Simulation summary

r²SCAN predicts that a nanosheet of PdTa2S6 has a work function of 5.54 eV.
GGA-PBEsol gives a sheet of IrAsI (remark: doubtful) a work function of 4.22 eV.
optB88-vdW gives a nanosheet of Sb2OSe2 a work function of 4.74 eV.
r²SCAN predicts that a sheet of ReW2S3Se3 (remark: doubtful) has a work function of 4.22 eV.
GGA-PBEsol gives a sheet of LiS4Br a work function of 5.52 eV.
GGA-PBEsol gives a nanosheet of Mn2AsPS6 (+6% in-plane biaxial strain) (remark: doubtful: the run may have ended in a false, metastable or unconverged electronic or spin state) a work function of 5.18 eV.
GGA-PBE gives a nanosheet of NiSBr (uniaxial Δa/a0 = +6%, with a the shortest lattice vector) a work function of 5.39 eV.
GGA-PBEsol predicts that a nanosheet of Ti2SSe3 (uniaxial strain εyy = +0.75%, y in-plane and ⊥ shortest lattice vector) has a work function of 5.39 eV.
GGA-PBE predicts that a nanosheet of Sc4SiOCl4 (remark: doubtful) has a work function of 4.32 eV.
GGA-PBEsol predicts that a nanosheet of VMoS4 (same cell size and shape as HfVS4) has a work function of 5.62 eV.
LDA predicts that a sheet of TiSnSSe3 (+2% uniaxial strain along a shortest lattice vector, other dimensions held) has a work function of 5.68 eV.
HSE predicts that a sheet of Nb2S3Te (remark: doubtful: this k-mesh is coarse for a metal) has a work function of 5.27 eV.
LDA gives a nanosheet of NbCrTe4 a work function of 4.80 eV.
rSCAN gives a nanosheet of YCI (-1.2% in-plane biaxial strain) a work function of 4.47 eV.
r²SCAN predicts that a sheet of ZrRe2O8 has a work function of 5.28 eV.
GGA-PBEsol predicts that a nanosheet of MgGeSe3 (same cell size and shape as CdGeSe3) (remark: doubtful) has a work function of 6.51 eV.
r²SCAN predicts that a nanosheet of Nb3Se4S2 has a work function of 5.12 eV.
r²SCAN predicts that a sheet of ZrSnS2Se2 has a work function of 6.19 eV.
LDA gives a nanosheet of VHfSe4 (+4% in-plane biaxial strain) a work function of 5.74 eV.
HSE03 predicts that a sheet of VSeTe (remark: doubtful: this k-mesh is coarse for a metal) has a work function of 4.98 eV.
GGA-PBEsol predicts that a sheet of Mo2ReS6 has a work function of 4.24 eV.
GGA-PBEsol gives a nanosheet of TaVAs2Br2 (remark: doubtful) a work function of 3.95 eV.
GGA-PBEsol predicts that a sheet of MoReS4 has a work function of 4.54 eV.
r²SCAN gives a nanosheet of MoNbSe4 a work function of 5.66 eV.